With HSE06 ΔSCF, we obtain for a Ge atom (bonded to 4 Si at 2.40 to 2.60 Å; 2.2 Å from the defect's centre; 0.9 Å into the Si0.5Ge0.5 from the interface) at a Si vacancy (charge -2; 2.1 Å into the Si0.5Ge0.5 from the interface) in a stack of coherent Si$_{0.5}$Ge$_{0.5}$/Si(001) heterostructure with Si$_{0.5}$Ge$_{0.5}$ strained to the substrate (remark: atoms' shifts narrowly missed their lab check; one small model of the interface) a Ge 2p CLS vs. the mean BE in the defect-free Si$_{0.5}$Ge$_{0.5}$ interior of -0.83 eV.